Simulation summary

PBEsol ΔSCF on r2SCAN+rVV10 geometries run on fluorinated wurtzite-phase ZnO(10-10) carrying 11.9 F/nm², surface Zn atom (bonded to 2 O and F, and to F of the adsorbate; 2.7 Å below the adsorbate-free surface's top heavy atom) beside reacted F2 (split into 2 × F (on Zn)), surface coverage 0.75 nm⁻² (remark: its lab check passed, but had no case like this; the surface is metastable, as it has a lower form; other products may be lower) finished: ΔEB(Zn 2p3/2) relative to the substrate line = 0.76 eV
PBEsol ΔSCF on r2SCAN+rVV10 geometries run on bare Co(0001) surface, Zn atom (in C2H5Zn; bonded to C, and to 3 Co of the surface) of the adsorbed product of the step ZnEt2 → ZnEt* + Et*, surface coverage 1.19 nm⁻² (remark: not checked against measurements; the product may have lower forms) finished: work-function-corrected Zn 2p3/2 core-level shift relative to Zn bonded to 2 C in gaseous ZnEt2 (adsorbate-free surface Φ added) = -2.17 eV